| crystal | space group | case | functional | result |
|---|---|---|---|---|
| monoclinic AgAl5 | P2/m | - | MACE-MPA-0 (machine-learned potential) | minimum optical phonon frequency ω_min at the Γ point (imaginary modes negative) 69.81 1/cm |
| ScCu2GaO4 | P-3m1 | on the lattice of ScCu2InO4 | SevenNet-l3i5+D3(BJ) (machine-learned potential) | minimum optical phonon frequency ω_min at the Γ point (imaginary modes negative) 57.23 1/cm |
| monoclinic SnWO5 | Cc | - | PET-OMat-S (machine-learned potential) | minimum optical phonon frequency ω_min at the Γ point (imaginary modes negative) 83.28 1/cm |
| InN | - | uniaxial strain ∥ [0001]: -0.5% | PET-MAD-S 1.6 (machine-learned potential) | minimum optical phonon frequency ω_min at the Γ point (imaginary modes negative) 87.68 1/cm |
| antiferrodistortive SrTiO3 | - | (001) biaxial strain, ε_∥ = -3%, ε_⊥ = 0 | MACE-MPA-0+D3(BJ) (machine-learned potential) | minimum optical phonon frequency ω_min at the Γ point (imaginary modes negative) 80.91 1/cm |
| trigonal RhCuAl | P3m1 | - | MACE-MPA-0 (machine-learned potential) | minimum optical phonon frequency ω_min at the Γ point (imaginary modes negative) 90.55 1/cm |
| rhombohedral ordered Ge0.7Si0.3 | R3m | - | PET-OMAD-S (machine-learned potential) | minimum optical phonon frequency ω_min at the Γ point (imaginary modes negative) 45.54 1/cm |
| cubic HfRuSi | F-43m | - | SevenNet-l3i5 (machine-learned potential) | minimum optical phonon frequency ω_min at the Γ point (imaginary modes negative) 84.72 1/cm |
| rhombohedral SrCaPt3O8 | R3m | - | SevenNet-0 (machine-learned potential) | minimum optical phonon frequency ω_min at the Γ point (imaginary modes negative) 70.81 1/cm |
| trigonal ordered Mg0.5Hg0.5Se | P3m1 | - | vdW-DF-cx | minimum optical phonon frequency ω_min at the Γ point (imaginary modes negative) 35.32 1/cm |
| Li2ZnCdP2 | P-4m2 | -2% uniaxial strain along [100] | PBE | minimum optical phonon frequency ω_min at the Γ point (imaginary modes negative) 85.47 1/cm |
| monoclinic ordered Cd0.5Zn0.5S0.25Te0.75 | Cm | - | PET-OMAD-S (machine-learned potential) | minimum optical phonon frequency ω_min at the Γ point (imaginary modes negative) 31.34 1/cm |
| antiperovskite Co3GaN | - | - | PET-OMat-S (machine-learned potential) | minimum optical phonon frequency ω_min at the Γ point (imaginary modes negative) 120.5 1/cm |
| LiGaSn2O6 | R3 | - | SevenNet-0 (machine-learned potential) | minimum optical phonon frequency ω_min at the Γ point (imaginary modes negative) 132.5 1/cm |
| ScTeCl | - | freestanding sheet, biaxial strain ε_∥ = +1% | PET-MAD-S 1.6 (machine-learned potential) | minimum optical phonon frequency ω_min at the Γ point (imaginary modes negative) 123.0 1/cm |
| rhombohedral ordered GeTe0.25Se0.75 | R3m | - | PET-OMAD-S (machine-learned potential) | minimum optical phonon frequency ω_min at the Γ point (imaginary modes negative) 55.78 1/cm |
| rhombohedral ordered PbHf0.5Ti0.5O3 | R3m | - | MACE-MPA-0 (machine-learned potential) | minimum optical phonon frequency ω_min at the Γ point (imaginary modes negative) -30.97 1/cm |
| SrAu5 | P6/mmm | - | r2SCAN | minimum optical phonon frequency ω_min at the Γ point (imaginary modes negative) 40.86 1/cm |
| TlInS2-III | - | - | MACE-MPA-0 (machine-learned potential) | minimum optical phonon frequency ω_min at the Γ point (imaginary modes negative) 29.28 1/cm |
| orthorhombic InGa2As3 | Imm2 | uniaxially strained by +4.5% along [001], zero transverse strain | GFN1-xTB (tight binding) | minimum optical phonon frequency ω_min at the Γ point (imaginary modes negative) 42.83 1/cm |
| NiAs-type MnSe | - | - | r2SCAN | minimum optical phonon frequency ω_min at the Γ point (imaginary modes negative) 93.09 1/cm |
| wurtzite BP | P63mc | - | WC | minimum optical phonon frequency ω_min at the Γ point (imaginary modes negative) 210.9 1/cm |
| cubic Ta2MoLi | Fm-3m | - | PBE | minimum optical phonon frequency ω_min at the Γ point (imaginary modes negative) 101.4 1/cm |
| cubic Rb2S | - | pressurized to 1 GPa | PBE+D3(BJ) | minimum optical phonon frequency ω_min at the Γ point (imaginary modes negative) 90.29 1/cm; average ε_∞ 3.234; long-wavelength refractive index n_∞ averaged over polarisation directions 1.798; birefringence (n_e − n_o) 0.000 |